Calculated properties

crystal & symmetry & case & theory & remark & result & lab value \\
\hline
Ni1 Pd1 Si2 & P2$_{1}$/m & (001) face, d$_{slab}$ = 5.8 Å & PBEsol & - & surface energy γ 1.9 J m⁻² & - \\
C2 Nb1 Sc1 & R-3m & (10-10) face, d$_{slab}$ = 5.5 Å & PBEsol & - & density of states N(E) averaged over approximately E$_{F}$ ± 0.2 eV 0.724 states/eV per atom & - \\
vacancy-ordered double perovskite Rb$_{2}$PdCl$_{6}$ & - & (111) face, d$_{slab}$ = 17.1 Å & HSEsol & - & computed E$_{g}$ (direct) 2.457 eV & - \\
Bi1 Ga1 & - & (110) slab, ~11 Å thick, outermost Bi replaced by Sb & HSE06+D3(BJ) & - & computed E$_{g}$ (direct) 0.419 eV & - \\
Cd1 Mg1 S4 Zn2 & P3m1 & (11-20) face, d$_{slab}$ = 9.9 Å & PBE & - & surface energy γ 0.4 J m⁻² & - \\
Al6 Nb1 Ta1 & C2/m & - & LDA & - & density of states N(E) averaged over approximately E$_{F}$ ± 0.2 eV 0.141 states/eV per atom & - \\
O1 Tl2 & R-3m & 2D form, 3-layer & HSE03 & - & conduction band minimum below the vacuum level 3.9 eV & - \\
beta-Sn & - & (110) face, d$_{slab}$ = 8.2 Å & LDA & doubtful: it includes the strain energy of another functional's geometry & surface energy γ 0.7 J m⁻² & Sn (I41/amd): mean surface energy = 0.68 J/m² (solid at melting point) \\
Nb1 Ni1 O4 & P2/c & (001) face, d$_{slab}$ = 9.9 Å & PBEsol & - & maximum atom-resolved spin moment 0.711 Bohr magnetons & - \\
Al3 Ru2 & I4/mmm & neutral Al vacancy defect (next to 9 Al and 5 Ru), 45-atom supercell, Ru-rich conditions & LAK & doubtful: it includes the strain energy of another functional's geometry & formation energy 1.6 eV & - \\
Ge1 Se6 Sn2 & C2/m & 2D form, 2-layer & PBE+D3 & - & ionization potential 5.8 eV & - \\
As2 Ga1 In1 & P3m1 & Al atom occupying a Ga lattice site, -1.5% (0001) epitaxial strain, dopant fraction 1/9 & rev-vdW-DF2 & - & computed HOMO-LUMO energy gap ΔE$_{HL}$ 0.000 eV & - \\